Calculated properties

r2SCAN gives orthorhombic Ga2InP2Sb in Imm2, No. 44 a theoretical band gap of 0.47 eV.

HSE06 gives hexagonal PtYP in P-6m2, No. 187 a volume of 18.9 Å³/atom.

TM predicts that rhombohedral LaCa2P2 in R-3m, No. 166 (remark: doubtful: it includes the strain energy of another functional's geometry) has an energy of formation of -1.13 eV/atom.

PBEsol predicts that LaBiO3 in R-3 (at 2 GPa) has a volume of 16.3 Å³/atom.

HSE06 gives NaLaHf2O6 in R3 a theoretical smallest direct gap of 5.871 eV, a shear modulus (Hill average) of 78.54 GPa, a Young's modulus (Hill average) of 200.4 GPa, an elastic constant C11 of 290.1 GPa, an elastic constant C12 of 117.7 GPa and an elastic constant C13 of 90.55 GPa.

r2SCAN gives rhombohedral Sn4Ni2Pd in R-3m, No. 166 (at 12 gigapascals) a lattice constant a of 4.032 Å, a lattice constant c of 26.07 Å, a density of 9.483 g/cm³, a mean distance to the nearest neighbour of 2.544 Å, a shortest distance from Pd to its first shell of neighbours of 2.576 Å and a longest distance from Pd to its first shell of neighbours of 2.692 Å.

MACE-MPA-0 (machine-learned potential) predicts that cubic LiKSO4 in F-43m, No. 216 has a lowest optical phonon at the zone centre (negative if imaginary) of -116.7 cm⁻¹.

r2SCAN gives rhombohedral CaBaTe2 in R3m, No. 160 (keeping the BaSrTe2 lattice) a theoretical smallest direct gap of 2.480 eV.

TASK gives monoclinic Be2MgTe3 in Cc, No. 9 a theoretical band gap of 3.33 eV.

PBEsol gives rhombohedral GaNi2La in R-3m, No. 166 an elastic Debye temperature of 272.2 K.

r2SCAN predicts that trigonal WGaCN in P3m1, No. 156 (keeping the AlWCN lattice) has a mean distance to the nearest neighbour of 1.968 Å and a mean distance from the Ga site to its 4 nearest neighbours of 1.948 Å.

DD-RSH-CAM predicts that orthorhombic GaAlPSb in Pmc21, No. 26 has a theoretical band gap of 0.95 eV.

PBEsol gives BaPdHgGa in R3m a density of states within about 0.2 eV of the Fermi level of 0.553 states/eV per atom and a mean Fermi velocity of 5.294 10⁵ m/s.

optB88-vdW gives TiMnRhSn in F-43m (remark: doubtful: the gap is so narrow that the bands may be crossed or inverted) a theoretical band gap of 0.03 eV.

AK13 gives monoclinic ZnCdMgTe2Se in C2, No. 5 a mean electronic relative permittivity of 5.506 and a long-wavelength refractive index (mean over directions) of 2.347.

r²SCAN+rVV10 gives trigonal PbPtAsO6 in P312, No. 149 a density of states within about 0.2 eV of the Fermi level of 0.350 states/eV per atom.

HSE06 gives Pd5Ag2Cu in I4/mmm an energy of formation of -0.10 eV/atom.

PBEsol gives trigonal Ag2TlNaTe2 in P-3m1, No. 164 a shear modulus (Hill average) of 14.50 GPa, a Young's modulus (Hill average) of 37.89 GPa, an elastic constant C11 of 89.36 GPa, an elastic constant C12 of 50.34 GPa and an elastic constant C13 of 20.66 GPa.

PBEsol predicts that monoclinic Ca4P2ClBr in P2/m, No. 10 (remark: without LO-TO splitting) has a top optical phonon of 299 cm-1.

r2SCAN gives tetragonal AuLiCs2F6 in I4/mmm, No. 139 (applied [110]–[001] shear of +6.75%) an energy relative to the unstrained cell of 4.376 meV/atom and a shear stress of 1.197 GPa.

r2SCAN gives triclinic Ag2AcBSe3S in P1, No. 1 a longest distance from Se to its first shell of neighbours of 2.086 Å.

HSE06 gives W3Rh2Pt in P4/mmm a volume of 14.7 Å³/atom.

r2SCAN gives hexagonal Ru3W in P63/mmc, No. 194 an energy of formation of -0.06 eV/atom.

PBEsol gives trigonal ZnHg2Mg3Se6 in P3m1, No. 156 a lowest optical phonon at the zone centre (negative if imaginary) of 18.76 cm⁻¹.